Calculated properties

orthorhombic TiOCl [No. 59] | r²SCAN+rVV10 | formation energy per atom: -2.68 eV atom⁻¹; vs experiment: formation enthalpy = -2.6 eV/atom (298 K)
tetragonal CrOF [No. 87] | r²SCAN+rVV10 | formation energy per atom: -2.66 eV atom⁻¹
Ti2AgAl [I4/mmm] | optB86b-vdW | formation energy per atom: -0.18 eV atom⁻¹
orthorhombic cerium iridium silicide Ce2Ir3Si5 [No. 72] | DFT (r2SCAN) | formation energy per atom: -1.04 eV atom⁻¹
tetragonal lithium barium nitride LiBaN [No. 139] | r²SCAN+rVV10 | formation energy per atom: -0.33 eV atom⁻¹
TlCo2ScSe4 [P-3m1] | DFT (r2SCAN) | formation energy per atom: -0.84 eV atom⁻¹
tetragonal RuOF3 [No. 87] | r²SCAN+rVV10 | formation energy per atom: -1.69 eV atom⁻¹
orthorhombic Na2B2S5 [No. 63] | DFT-PBE | formation energy per atom: -0.72 eV atom⁻¹
orthorhombic LiBC3 [No. 51] | DFT (r2SCAN) | formation energy per atom: -0.23 eV atom⁻¹
rhombohedral lithium bismuth oxide LiBi3O6 [No. 146] | r²SCAN+D4 | formation energy per atom: -1.33 eV atom⁻¹
GdFe2Ge2 [I4/mmm] | r²SCAN+rVV10 | formation energy per atom: -0.47 eV atom⁻¹
tetragonal CdBiO2Cl [No. 99] | HSE06+D3 | formation energy per atom: -1.23 eV atom⁻¹